Formula, Symmetry, Functional, net spin moment [μB/atom]
NbSe4, "P4/mcc, No. 124", r2SCAN meta-GGA, 0.00
BaLaTe4, C2/m, r2SCAN+rVV10, 0.00